Relaxed structures from a DFT study of the reaction Zr(NMe2)4 → Zr(NMe2)3* + NMe2* (dissociative adsorption) on bare wurtzite ZnO(10-10)

They can include metastable forms and reference structures, such as a clean host or a free molecule. Learned potentials proposed many of the starting structures, and made any amorphous part.

A slab (C8H24N4O64Zn64Zr), relaxed in r2SCAN+rVV10 with the first 64 atoms held:
165
Lattice="12.9027 0 0 0 10.3924 0 0 0 27.5" pbc="T T F"
O 1.611 1.972 6
O 4.837 1.972 6
O 8.062 1.972 6
O 11.288 1.972 6
O 1.611 7.168 6
O 4.837 7.168 6
O 8.062 7.168 6
O 11.288 7.168 6
Zn 1.607 0.163 6.344
Zn 4.833 0.163 6.344
Zn 8.059 0.163 6.344
Zn 11.284 0.163 6.344
Zn 1.607 5.359 6.344
Zn 4.833 5.359 6.344
Zn 8.059 5.359 6.344
Zn 11.284 5.359 6.344
Zn 3.224 2.578 6.815
Zn 6.45 2.578 6.815
Zn 9.676 2.578 6.815
Zn 12.901 2.578 6.815
Zn 3.224 7.774 6.815
Zn 6.45 7.774 6.815
Zn 9.676 7.774 6.815
Zn 12.901 7.774 6.815
O 3.22 4.541 6.964
O 6.446 4.541 6.964
O 9.672 4.541 6.964
O 12.897 4.541 6.964
O 3.22 9.737 6.964
O 6.446 9.737 6.964
O 9.672 9.737 6.964
O 12.897 9.737 6.964
O 0.003 1.941 8.765
O 3.228 1.941 8.765
O 6.454 1.941 8.765
O 9.68 1.941 8.765
O 0.003 7.137 8.765
O 3.228 7.137 8.765
O 6.454 7.137 8.765
O 9.68 7.137 8.765
Zn -0.001 5.179 8.878
Zn 3.225 5.179 8.878
Zn 6.45 5.179 8.878
Zn 9.676 5.179 8.878
Zn -0.001 10.376 8.878
Zn 3.225 10.376 8.878
Zn 6.45 10.376 8.878
Zn 9.676 10.376 8.878
Zn 1.616 2.556 9.675
Zn 4.841 2.556 9.675
Zn 8.067 2.556 9.675
Zn 11.293 2.556 9.675
Zn 1.616 7.752 9.675
Zn 4.841 7.752 9.675
Zn 8.067 7.752 9.675
Zn 11.293 7.752 9.675
O 1.612 4.53 9.758
O 4.838 4.53 9.758
O 8.064 4.53 9.758
O 11.289 4.53 9.758
O 1.612 9.726 9.758
O 4.838 9.726 9.758
O 8.064 9.726 9.758
O 11.289 9.726 9.758
O 1.634 7.133 11.544
O 11.291 7.13 11.529
O 1.629 1.913 11.561
O 4.861 1.93 11.569
O 8.065 1.938 11.56
O 11.261 1.956 11.559
Zn 1.624 5.162 11.639
Zn 4.83 5.18 11.643
Zn 8.054 5.184 11.631
Zn 11.317 5.171 11.627
O 4.827 7.161 11.612
O 8.088 7.155 11.588
Zn 4.819 10.341 11.649
Zn 8.024 10.361 11.601
Zn 11.305 10.389 11.58
Zn 1.615 10.329 11.662
Zn 0.003 2.53 12.43
Zn 9.645 2.672 12.428
Zn 0.004 7.816 12.396
O 9.681 9.668 12.407
Zn 3.242 2.571 12.45
Zn 6.474 2.602 12.484
O 0.01 4.482 12.506
O 6.45 4.565 12.549
Zn 9.728 7.689 12.544
Zn 6.475 7.762 12.499
O 3.23 4.537 12.566
O 9.685 4.616 12.551
Zn 3.181 7.755 12.557
O 3.221 9.722 12.58
O 6.454 9.734 12.56
O 12.853 9.785 12.583
Zn 9.706 0.029 14.117
O 12.895 7.153 14.177
O 9.72 1.953 14.286
O 3.238 1.89 14.364
O 12.86 1.872 14.364
O 6.484 1.958 14.374
Zn 0.032 5.224 14.382
O 6.527 7.177 14.434
Zn 6.414 10.389 14.444
Zn 3.21 5.195 14.52
Zn 6.495 5.162 14.501
Zn 9.672 5.231 14.502
O 3.134 7.172 14.496
O 9.826 7.234 14.481
Zn 3.179 10.287 14.549
Zn 12.838 10.296 14.523
Zn 1.6 2.696 14.926
Zn 4.844 2.768 14.933
Zn 11.297 2.841 14.883
Zn 4.828 7.896 14.986
O 8.149 9.865 15.244
Zn 8.11 2.623 15.309
O 1.586 4.507 15.261
O 8.099 4.528 15.295
O 4.849 4.582 15.302
O 11.323 4.627 15.288
Zn 8.144 7.812 15.292
O 1.538 9.715 15.317
O 4.861 9.73 15.338
Zn 1.44 7.79 15.413
Zn 11.498 7.67 15.455
O 11.03 9.829 15.578
H 12.872 5.335 16.942
N 0.031 7.457 16.897
Zr 9.462 10.084 16.876
H 6.579 0.646 17.046
N 8.434 1.687 17.081
N 8.468 8.108 17.288
H 6.467 8.801 17.368
H 0.158 9.496 17.398
H 10.33 7.136 17.538
H 10.057 2.974 17.551
C 0.06 6.179 17.62
C 7.149 1.317 17.694
H 8.927 6.079 17.714
H 6.673 7.092 17.791
H 11.622 0.956 17.883
H 6.53 2.207 17.874
C 9.062 2.714 17.927
H 8.468 3.637 17.91
C 9.306 7.088 17.925
C 7.123 8.091 17.879
C 0.109 8.527 17.89
H 1.002 6.077 18.175
H 12.144 6.123 18.354
H 1.014 8.418 18.505
H 12.146 8.501 18.566
H 7.295 0.829 18.673
N 10.12 10.193 18.837
C 11.294 0.656 18.892
H 7.139 8.344 18.948
H 9.155 2.376 18.965
H 9.36 7.225 19.012
H 12.151 0.146 19.351
H 11.109 1.579 19.457
H 8.786 9.207 20.109
C 9.699 9.802 20.156
H 10.467 9.2 20.667
H 9.499 0.283 20.797
